Calculated properties

We ran HSE06 hybrid DFT on W on Be's site in wurtzite BeO in P63mc (remark: a further charge may be stable) and found that its highest stable charge q is 4 e and its lowest stable charge state q is -4 e.
When interstitial Si in BiSbTe3 in P2/m (an ordered alloy) is calculated with DD-RSH-CAM (remark: a lower state may be missing; a further charge may be stable; a charge may not be stable; this method missed its lab check), the highest stable charge q is 4 e.
We ran r2SCAN with HSE06 band edges on interstitial Zn in C in Fd-3m (remark: a lower state may be missing) and found that its highest stable charge q is 2 e.
When a ruthenium dopant on a lanthanum site (Ru$_\text{La}$) in rhombohedral lanthanum aluminium oxide in R$\bar{3}$c, rhombohedral is calculated with r2SCAN with HSE06 band edges (remark: a further charge may be stable), the highest stable charge q is 3 e.
We ran r2SCAN+rVV10 with HSE06 band edges on a scandium dopant on a magnesium site (Sc$_\text{Mg}$) in ordered Mg$_{0.5}$Zn$_{0.5}$Se in P$\bar{4}$m2, tetragonal (atomically ordered alloy) (remark: a further charge may be stable; this method missed its lab check) and found that its highest stable charge q is 1 e and its lowest stable charge state q is 0.00 e.
When a silver dopant on an indium site (Ag$_\text{In}$) in ordered In$_{0.5}$Al$_{0.5}$P in P$\bar{4}$m2, tetragonal is calculated with DD-RSH-CAM, the highest stable charge q is 1 e and the lowest stable charge state q is -2 e.
When an erbium dopant on a molybdenum site (Er$_\text{Mo}$) in 2H-molybdenum(IV) telluride is calculated with HSE06 hybrid DFT (remark: not checked against measurements), the highest stable charge q is 0.00 e.
We ran dielectric-dependent range-separated hybrid r2SCAN on Ti substituting for W in an isolated 2H-WSe$_{2}$ monolayer biaxially stretched by 2% and found that its highest accessible stable charge state q is 1 e and its minimum stable defect charge q$_{min}$ is -2 e.
When Y on Zn's site in MgZn3Se4 in P-43m (an ordered alloy) is calculated with HSE06 hybrid DFT (remark: this method missed its lab check), the highest stable charge q is 1 e and the lowest stable charge state q is 0.00 e.
We ran HSE06 hybrid DFT on a gadolinium dopant on a zinc site (Gd$_\text{Zn}$) in ordered Mg$_{0.125}$Zn$_{0.875}$Se in F$\bar{4}$3m, cubic (ordered compound, not a random alloy, Wyckoff site 4b, 4 × Se at d$_{avg}$ = 2.47 Å) (remark: this method missed its lab check) and found that its highest stable charge q is 1 e and its lowest stable charge state q is 0.00 e.
We ran HSE06 hybrid DFT on the lithium interstitial (Li$_\text{i}$) in indium mononitride (remark: a lower state may be missing; this method missed its lab check) and found that its highest stable charge q is 1 e and its lowest stable charge state q is 0.00 e.
We ran HSE06 hybrid DFT on a gold dopant on a tungsten site (Au$_\text{W}$) in tungstenite (tungsten(IV) sulfide) in P6$_{3}$/mmc, hexagonal (remark: a charge may not be stable) and found that its highest stable charge q is 1 e.
We ran HSE06 hybrid DFT on Pt on In's site in zinc-blende InSb in F-43m (remark: this method missed its lab check) and found that its highest stable charge q is 1 e.
We ran HSE06 hybrid DFT on Nb on Sr's site in cubic SrTiO3 in Pm-3m (remark: a further charge may be stable) and found that its highest stable charge q is 3 e and its lowest stable charge state q is 0.00 e.
When a tellurium dopant on an arsenic site (Te$_\text{As}$) in ordered Ga$_{0.875}$Al$_{0.125}$As in F$\bar{4}$3m, cubic (ordered alloy, 16e, Ga×4 at 2.46 Å on average) is calculated with DD-RSH-CAM (remark: a further charge may be stable; this method missed its lab check), the highest stable charge q is 1 e and the lowest stable charge state q is 0.00 e.
When a bromine dopant on an oxygen site (Br$_\text{O}$) in B-ditantalum pentoxide (4e Wyckoff site, 2 Ta neighbours, mean distance 1.91 Å) is calculated with r2SCAN with HSE06 band edges (remark: a further charge may be stable; this method missed its lab check), the highest stable charge q is 7 e.
We ran r2SCAN with HSE06 band edges on Pd on Li's site in ferroelectric LiNbO3 in R3c (remark: a further charge may be stable) and found that its highest stable charge q is 3 e and its lowest stable charge state q is -1 e.
We ran r2SCAN with HSE06 band edges on a boron dopant on a tin site (B$_\text{Sn}$) in inverse spinel dizinc stannate in P4$_{1}$22, tetragonal (remark: a charge may not be stable; the carriers may be the host's own; a further charge may be stable; this method missed its lab check) and found that its highest stable charge q is 3 e.
We ran HSE06 hybrid DFT on the iron interstitial (Fe$_\text{i}$) in ordered In$_{0.25}$Al$_{0.75}$P in P$\bar{4}$3m, cubic (atomically ordered alloy) (remark: a lower state may be missing; this method missed its lab check) and found that its highest stable charge q is 2 e and its lowest stable charge state q is 0.00 e.
We ran DD-RSH-CAM on Cr on In's site in InAl3As4 in P-43m (an ordered alloy) (remark: a charge may not be stable; this method missed its lab check) and found that its highest stable charge q is 1 e.
When a lithium dopant on a zirconium site (Li$_\text{Zr}$) in zircon-type ZrSiO$_{4}$ is calculated with DD-RSH-CAM (remark: a further charge may be stable), the highest stable charge q is 3 e and the lowest stable charge state q is -3 e.
We ran HSE06 hybrid DFT on a gadolinium dopant on an aluminum site (Gd$_\text{Al}$) in B3 aluminum monophosphide (remark: a charge may not be stable) and found that its highest stable charge q is 2 e.
We ran HSE06 hybrid DFT on a rhenium dopant on an yttrium site (Re$_\text{Y}$) in YAG (yttrium aluminium garnet) in Ia$\bar{3}$d, cubic and found that its highest stable charge q is 3 e and its lowest stable charge state q is -2 e.
We ran HSE06 hybrid DFT on a cerium dopant on a hafnium site (Ce$_\text{Hf}$) in monoclinic hafnium(IV) oxide in P2$_{1}$/c, monoclinic (remark: a further charge may be stable; not checked against measurements) and found that its highest stable charge q is 0.00 e and its lowest stable charge state q is -1 e.
We ran DD-RSH-CAM on Er on Y's site in YAl3N4 in Cm (an ordered alloy) and found that its highest stable charge q is 1 e and its lowest stable charge state q is 0.00 e.
We ran r2SCAN with HSE06 band edges on a Ce substitutional in diamond-cubic Ge (remark: a further charge may be stable; this method missed its lab check) and found that its highest stable charge q is 1 e and its lowest stable charge state q is -1 e.
We ran r2SCAN with HSE06 band edges on the manganese interstitial (Mn$_\text{i}$) in zinc-blende boron monophosphide (remark: a lower state may be missing; a further charge may be stable; a charge may not be stable) and found that its highest stable charge q is 2 e.
We ran DD-RSH-CAM on the iron interstitial (Fe$_\text{i}$) in ferroelectric lithium metatantalate (remark: a lower state may be missing; the carriers may be the host's own; a charge may not be stable; a further charge may be stable; this method missed its lab check) and found that its highest stable charge q is 6 e.
When a manganese dopant on a hafnium site (Mn$_\text{Hf}$) in ordered Hf$_{0.5}$Zr$_{0.5}$O$_{2}$ in P$\bar{1}$, triclinic (atomically ordered alloy) is calculated with r2SCAN with HSE06 band edges (remark: the carriers may be the host's own; a charge may not be stable; a further charge may be stable; this method missed its lab check), the highest stable charge q is 2 e.
When Ti on Al's site in Al4Sb3As in P-43m (an ordered alloy) is calculated with DD-RSH-CAM (remark: this method missed its lab check), the highest stable charge q is 0.00 e and the lowest stable charge state q is -1 e.
We ran DD-RSH-CAM on Bi substituting for Al in Al$_2$SbAs in P-4m2, tetragonal (ordered phase of the alloy) (remark: a further charge may be stable; a charge may not be stable) and found that its highest stable charge q is 2 e.
We ran DD-RSH-CAM on Bi on Te's site in zinc-blende CdTe in F-43m (remark: this method missed its lab check) and found that its highest stable charge q is 1 e and its lowest stable charge state q is -1 e.